Calculated properties

MgHg2S3 (P3m1); r2SCAN; computed VBM–CBM gap 0.47 eV
monoclinic ScAsSe<sub>3</sub> (P2<sub>1</sub>/m); PBEsol (remark: doubtful); direction-averaged optical dielectric constant 15.41; long-wavelength refractive index n<sub>∞</sub> averaged over polarisation directions 3.926
Fe2Pd (Cmmm); PBEsol; atomic volume 12.6 A^3/atom
trigonal Cd<sub>2</sub>Zn<sub>2</sub>STe<sub>3</sub> (P3m1); HISS; computed VBM–CBM gap 1.22 eV
rhombohedral InB<sub>3</sub>As<sub>2</sub>Sb<sub>2</sub> (R3m); HISS (remark: doubtful); computed VBM–CBM gap 0.45 eV
orthorhombic Ga<sub>2</sub>Al<sub>4</sub>N<sub>3</sub>As<sub>3</sub> (Pmm2); LDA; atomic volume 15.3 A^3/atom
tetragonal Ba<sub>3</sub>LaC<sub>4</sub> (I4/mmm); MACE-MPA-0 (machine-learned potential) (remark: doubtful: it relaxed to a cell whose proportions differ from the given one's by over 8%); ΔH<sub>f</sub> 1.04 eV per atom
monoclinic lead metatantalate (C2/m); SevenNet-l3i5 (machine-learned potential); Debye temperature Θ<sub>D</sub> from the average sound velocity 311.6 K
monoclinic In<sub>5</sub>GaP<sub>2</sub>Bi<sub>4</sub> (C2); PBEsol; bulk elastic modulus 44 GPa
Mg2SiTe2Se2 (Fmm2); r²SCAN+D4; low-frequency dielectric constant 7.7
tetragonal NbRuNiAl (I-4m2); PET-OMat-S (machine-learned potential); bulk elastic modulus 196 GPa
tetragonal Y<sub>2</sub>TaNbSi<sub>2</sub> (P-4m2); optB88-vdW; computed VBM–CBM gap 0.00 eV